Calculated properties

crystal & case & functional & remark & result \\
\hline
wurtzite-type GaN with lanthanum substituted on 25% of the cation sites & 0 GPa, one Ga36La12N48 quasirandom supercell, lowest of the unconstrained ferroelectric switching paths found, 48 formula units & HSE06 on r²SCAN+rVV10 geometries & not checked against measurements & polarization reversal barrier 48.8 meV per formula unit \\
the reaction cyclo[C(CH3)(SiH2)CHCHCHCH]* → (MeCp)* + SiH2* on Sc/Si-terminated ScSi(010) (axes c < a < b) & - & harmonic transition-state theory on r²SCAN+rVV10//rev-vdW-DF2 & the same calculation in rev-vdW-DF2 missed its lab check on barriers; the program warned about an electronic state & lg(k_fwd/s⁻¹) at 200 °C 8.9; lg(k_fwd/s⁻¹) at 300 °C 9.6; lg(k_fwd/s⁻¹) at 400 °C 10.2; log10(k_rev/s⁻¹) at 300 °C, per site at unit coverages -2.3 \\